DFT results

N12 predicts that Re₆SiTa₃V₂ (space group Cmmm, no. 65) has a formation energy from the elements of -0.31 eV/atom. DFT (PBEsol) predicts that ordered Hf₁.₅Ti₀.₅MoC₂N (space group C2, no. 5) has a formation energy from the elements of -0.94 eV/atom. DFT (PBEsol) gives Sc2Pd8Zn2In3Ga (space group Immm) a formation energy from the elements of -0.68 eV/atom. r²SCAN+rVV10 gives FeHf₄Pt (space group P4/mcc, no. 124) a formation energy from the elements of -0.41 eV/atom. optB88-vdW predicts that ordered Cd₀.₅Hg₀.₅Sn₀.₅Si₀.₅P₂ (space group Ama2, no. 40) (remark: doubtful: it includes the strain energy of another functional's geometry) has a formation energy from the elements of -0.06 eV/atom. DFT (r2SCAN) predicts that CuO₁₄S₂Te₂Y₂ (space group P1̄, no. 2) has a formation energy from the elements of -2.04 eV/atom. DFT (r2SCAN) gives CMo₂N₃Nb₂ (space group P2/m, no. 10) a formation energy from the elements of -0.77 eV/atom. DFT (PBEsol) gives PtZn₃ (space group I4/mmm, no. 139) a formation energy from the elements of -0.40 eV/atom. PET-OMAD-S+D3(BJ) (machine-learned potential) predicts that Al2Ga3P2As3 (space group Cm) has a formation energy from the elements of -0.35 eV/atom. DFT (r2SCAN) gives AgScZn₂ (space group F4̄3m, no. 216) a formation energy from the elements of -0.27 eV/atom. r²SCAN+rVV10 gives CdHg₂S₃ (space group Imm2, no. 44) a formation energy from the elements of -0.45 eV/atom. MACE-MPA-0 (machine-learned potential) gives Cd₄O₂SeTe (space group I4̄, no. 82) a formation energy from the elements of -0.78 eV/atom.